Calculated properties

| Compound | Space group | System | Functional | Remark | Result | experimental value |
|---|---|---|---|---|---|---|
| Sc4Ir7Ge6 | Im-3m | - | HISS | - | N(E) within ~0.4 eV of EF 0.314 states/eV per atom | - |
| Ti4GaC2Se | P-6m2 | (11-20) surface, 7.8 Å film | PBEsol | - | surface energy 2.32 J m-2 | - |
| Al | R-3m | (11-20) surface plane, 11.4 Å thick film | vdW-DF-cx | doubtful: it includes the strain energy of another functional's geometry | surface energy 1.21 J m-2 | Al (Fm-3m): mean surface energy = 1.08 J/m² (solid at melting point) |
| W | Pm-3n | Cd at a substitutional site (14-fold site), 1 out of 32 | PBEsol | - | N(E) within ~0.4 eV of EF 0.475 states/eV per atom | - |
| MgY4Zn2Al | R-3m | - | r²SCAN-L | - | N(E) within ~0.4 eV of EF 0.813 states/eV per atom | - |
| ordered CdSe0.25Te0.75 | Pc | neutral missing Te atom (site 2 of 3), 32-atom host supercell, chemical potentials taken from the elemental phases | HSE06 | doubtful: it includes the strain energy of another functional's geometry | formation energy E_f 2.58 eV | - |
| ordered Ga0.25Al0.75As0.625Sb0.375 | Cm | neutral missing As atom (site 3 of 5), 32-atom host supercell, chemical potentials taken from the elemental phases | PET-OMat-S (machine-learned potential) | - | formation energy E_f 3.44 eV | - |
| B3N2P | C222 | O substituting for N (site 3 of 3), 1 in 8 | HSE06 | - | computed largest gap near EF 1.575 eV; computed occupied-unoccupied gap 1.575 eV; total spin moment per cell 1 μ_B; largest on-site spin moment 0.182 μ_B | - |
| Ti8C3P2N3 | P-3m1 | - | PBEsol | - | formation energy -1.38 eV atom⁻¹ | - |
| Rh5In6 | Immm | In-site Pb (12-fold site), 8.33% Pb doping | HISS | - | N(E) within ~0.4 eV of EF 0.285 states/eV per atom | - |
| Mo12IrNiAl2 | Pmm2 | neutral N at an interstitial site, periodic cell with 32 atoms | HSE06 | - | N(E) within ~0.4 eV of EF 0.543 states/eV per atom | - |
| ordered W0.75Mo0.25N | Pmn21 | - | MS-B86bl | - | N(E) within ~0.4 eV of EF 0.520 states/eV per atom | - |
| BaAgF6 | C2/m | - | MS-PBEl | - | N(E) within ~0.2 eV of EF 0.374 states/eV per atom | - |
| HfTi2Ga2 | P4/mbm | (1 0 0) surface plane, 3.6 Å thick film | PET-MAD-S 1.6 (machine-learned potential) | - | surface energy 2.20 J m-2 | - |
| Ba3Sr3BiSb2Cl3 | Cm | - | PET-MAD-S 1.6 (machine-learned potential) | - | compression modulus 22 GPa | - |
| NiGaO3 | R-3 | (001) surface, 8.8 Å film | PBEsol | - | IP 5.30 eV | - |
| Ti2MoRu | P4/mmm | neutral missing Ti atom, 32-atom host supercell, chemical potentials taken from the elemental phases | r²SCAN+rVV10 | - | formation energy E_f 3.99 eV | - |
| Zr4Ti2NbBi | Amm2 | - | HSE06 | - | compression modulus 108 GPa | - |
| RuInO4 | - | (001) surface slab, thickness t ≈ 8 Å (ordered-cell indices) | PBEsol | not the ground state | N(E) within ~0.2 eV of EF 0.332 states/eV per atom; degree of spin polarisation around EF -60.95 %; largest on-site spin moment 1.268 μ_B | - |
| CdSnCl6 | R-3 | neutral native Sn interstitial, periodic cell with 32 atoms | r2SCAN | doubtful: the result may have an error that comes from the set-up or the analysis | largest displacement of a host atom 2.668 Å | - |
| YSc2Al6 | P6/mmm | - | r²SCAN+SOC | doubtful: it includes the strain energy of another functional's geometry | formation energy -0.51 eV atom⁻¹ | - |
| Ba2Cu4GeSb3 | P-4m2 | neutral missing Cu atom (site 3 of 3), periodic cell with 30 atoms | HSE12 | - | N(E) within ~0.4 eV of EF 0.281 states/eV per atom | - |
| TbPo | Fm-3m | (1 1 0) surface plane, 9.0 Å thick film | HSE06 | doubtful | electron work function 3.23 eV | - |
| stannite-type Cu2ZnGeTe4 | - | Zn-site Hf, 1 out of 4 | LDA | - | computed occupied-unoccupied gap 0.000 eV | - |
| ordered LaGa0.5Al3.5 | P4mm | - | optB86b-vdW | - | N(E) within ~0.4 eV of EF 0.478 states/eV per atom | - |
| CaBSi | P-6m2 | - | rMS-RPBEl | - | N(E) within ~0.4 eV of EF 0.306 states/eV per atom | - |
| ordered CdAs0.75P1.25 | P1 | - | HSE06 | - | formation energy referenced to the Pna21 phases of CdP2 and CdAs2 20.85 meV per atom | - |
| Cs3Au2Br | P4/mmm | (1 1 0) surface plane, 8.9 Å thick film | PBEsol | - | surface energy 0.16 J m-2 | - |
| ZrSnS2Se2 | C2/m | two-dimensional crystal, 2 layers thick | r²SCAN+rVV10 | - | IP 6.52 eV | - |
| ScRhCuAl | F-43m | (1 1 0) surface plane, 8.7 Å thick film | HSE06 | doubtful: it includes the strain energy of another functional's geometry | surface energy 1.42 J m-2 | - |
| Hf2TaIr | P4/mmm | - | HSE06 | - | N(E) within ~0.4 eV of EF 0.629 states/eV per atom | - |
| MgTiAu4 | Cmmm | - | HSE06 | doubtful: it includes the strain energy of another functional's geometry | formation energy -0.49 eV atom⁻¹ | - |